First-principles data

| crystal | symmetry | case | method | remark | result |
|---|---|---|---|---|---|
| CoSb3 | Im-3 | - | r²SCAN | - | mean on site force constant (Co) 204 N/m; mean on site force constant (Sb) 148 N/m |
| double perovskite Cs2NaBiF6 | - | - | r²SCAN | - | highest polar longitudinal frequency 389 cm-1 |
| La2Pd2AsPO2 | P4mm | at 600 K | r²SCAN | - | median speed (heat carriers along the best direction) 1.8 km/s; median lifetime (heat carriers along the best direction) 2.2 ps |
| double perovskite Bi2FeCrO6 | - | - | r2SCAN+U | - | mean phonon frequency (Bi) 98 cm-1; mean phonon frequency (Fe) 243 cm-1; mean phonon frequency (Cr) 308 cm-1; mean phonon frequency (O) 390 cm-1 |
| Zr3Cu4Si4 | Immm | - | r²SCAN | - | percent change of axes for 1 percent of volume (a) 0.30; percent change of axes for 1 percent of volume (b) 0.38; percent change of axes for 1 percent of volume (c) 0.33 |
| Na3LiWO5 | P-1 | - | r²SCAN | - | isochoric specific heat at 298 K 0.575 J/(g K) |
| Ge3O4 | P42/mbc | - | r²SCAN | - | vibrational free energy (50 K) 65 meV/atom; vibrational free energy (100 K) 63 meV/atom; vibrational free energy (200 K) 54 meV/atom; vibrational free energy (298 K) 37 meV/atom; vibrational free energy (600 K) -51 meV/atom; vibrational free energy (1000 K) -224 meV/atom |
| Mg14CdZnO16 | Pmmm | electrons | HSE06 + spin-orbit coupling | - | Seebeck coefficient at 600 K (doping 1e+18 per cm³) -448 μV/K; Seebeck coefficient at 600 K (doping 1e+19 per cm³) -255 μV/K; Seebeck coefficient at 600 K (doping 1e+20 per cm³) -94 μV/K |
| KCo(HCO2)3 | P6322 | - | r2SCAN+U | without LO-TO splitting | highest zone-center phonon frequency 3033 cm-1 |
| TiRuSi | Pnma | - | r²SCAN | - | rms displacement at 298 K (Ti, a) 0.079 Å; rms displacement at 298 K (Ti, b) 0.079 Å; rms displacement at 298 K (Ti, c) 0.076 Å; rms displacement at 298 K (Ru, a) 0.061 Å; rms displacement at 298 K (Ru, b) 0.057 Å; rms displacement at 298 K (Ru, c) 0.061 Å |
| SrZnOSe | P63mc | - | r²SCAN | - | rms displacement at 298 K (Sr, c) 0.116 Å; rms displacement at 298 K (Sr, perpendicular to c) 0.089 Å; rms displacement at 298 K (Zn, c) 0.096 Å; rms displacement at 298 K (Zn, perpendicular to c) 0.111 Å; rms displacement at 298 K (O, c) 0.096 Å; rms displacement at 298 K (O, perpendicular to c) 0.101 Å |
| NaTmS2 | R-3m | at 300 K | r²SCAN | - | median speed (heat carriers along the worst direction) 1.9 km/s; median lifetime (heat carriers along the worst direction) 31 ps |